First-principles data

With PBEsol, we obtain for Cl4CsIn2Tl (No. 10) (on the lattice of RbTlIn2Cl4) a theoretical Eg of 1.91 eV.
With LDA, we obtain for CoNi3 (No. 139) (remark: without LO-TO splitting) a maximum zone-center phonon frequency (no LO-TO splitting) of 300 cm⁻¹.
With r2SCAN, we obtain for Co7GeSi6 (No. 123) a N(E) within ~0.4 eV of EF of 0.380 states/eV per atom, a near-EF spin polarization of -40.18 % and a largest local magnetic moment (spin contribution) of 0.887 Bohr magnetons.
Calculations on As2Mg2O8Sr (No. 147) with PBEsol (remark: without LO-TO splitting) yield a maximum zone-center phonon frequency (no LO-TO splitting) of 993 cm⁻¹.